Formula & System & Functional & Remark & Cl-Zn separation at the saddle point (bond formed in the reaction) [Å] & Nb-F separation at the saddle point (bond formed in the reaction) [Å] & Nb-Cl separation at the saddle point (bond broken in the reaction) [Å] & F–Zn distance at the saddle point, shorter of two bonds broken by the reaction [Å] & F-Zn distance at the transition state, a bond that the reaction breaks, longer of two [Å] & ω_imag at the TS, lower bound on its absolute value [cm-1] \\
\hline
fluorinated wurtzite ZnO(10-10) with 11.9 F/nm² & ligand transfer F* + NbCl5 → Cl* + NbFCl4, which hands Cl to a top Zn atom (originally bonded to 4 F and 1 O), surface area of 1.34 nm² per cell & r2SCAN+rVV10 & the surface is metastable, as it has a lower form & 2.34 & 1.92 & 3.25 & 2.90 & 3.53 & 41 \\